{"compound": "cubic AlP(110) with a tetragonal MoSi2(001) overlayer", "method": "r²SCAN+rVV10", "remark": "this method failed a lab check: work of separation", "work of interfacial separation [J/m²]": 1.62}
{"compound": "C2/m ZnV2O6(001) on Pnma ThSe2(100)", "method": "r²SCAN+rVV10", "work of interfacial separation [J/m²]": 1.01, "shortest interfacial contact distance [Å]": 2.20, "potential step due to the interface dipole [eV]": 0.511}
{"compound": "rhombohedral LiRhO2(10-14) with a hexagonal LaSeF(10-10) overlayer", "method": "r²SCAN+rVV10", "work of interfacial separation [J/m²]": 0.643, "shortest interfacial contact distance [Å]": 1.90, "potential step due to the interface dipole [eV]": 0.0544}
{"compound": "R-3m NaN3(11-20) on I-42d CuGaS2(101)", "method": "r²SCAN+rVV10", "work of interfacial separation [J/m²]": 0.874, "shortest interfacial contact distance [Å]": 2.02, "potential step due to the interface dipole [eV]": -1.88}